{"formula": "NbNiGe(010) surface", "sg": "Pnma", "case": "7.5 Å thin film", "xc": "SG4", "DOS within ~0.2 eV of E_F [states/eV per atom]": 0.914}
{"formula": "Nb3Mo4", "sg": "R-3", "xc": "DFT-PBEsol", "DOS within ~0.4 eV of E_F [states/eV per atom]": 0.606, "G_Hill [GPa]": 95.41, "Hill Young's modulus E_H [GPa]": 252.6, "elastic constant C11 [GPa]": 358.8, "elastic constant C12 [GPa]": 167.6, "elastic constant C13 [GPa]": 189.8}
{"formula": "Ag2CdSiS2Se2", "sg": "Fmm2", "xc": "DFT-PBEsol", "incompressibility [GPa]": 63}
{"formula": "cubic GaAs", "case": "Ta substituting for Ga, substituted fraction x = 1/16", "xc": "r2SCAN+D3(BJ)", "total magnetization of the cell [Bohr magnetons]": 2, "largest atomic spin magnetic moment [Bohr magnetons]": 0.908}
{"formula": "MnPdNiGa", "sg": "I-4m2", "case": "(100) surface, 9.5 Å film", "xc": "DFT (LDA)", "DOS within ~0.2 eV of E_F [states/eV per atom]": 0.612, "spin polarization near the Fermi level [%]": -26.42, "largest atomic spin magnetic moment [Bohr magnetons]": 3.882}
{"formula": "Sr2Ag2ZrSe4S", "sg": "Cm", "xc": "hybrid DFT (HSE06)", "ΔH_mix relative to Sr2Ag2ZrS5 (C2/m) and Sr2Ag2ZrSe5 (C2/m) [meV per atom]": 3.429}
{"formula": "MgV4AlC2(11-20) surface", "sg": "P-6m2", "case": "5.8 Å thin film", "xc": "DFT-PBEsol", "calculated energy band gap [eV]": 0.0}
{"formula": "Ti2Nb2CN3", "sg": "P4mm", "case": "neutral vacant Nb site (next to 4 C and 2 N), 32 atoms/cell", "xc": "DFT-PBEsol", "DOS within ~0.4 eV of E_F [states/eV per atom]": 0.407}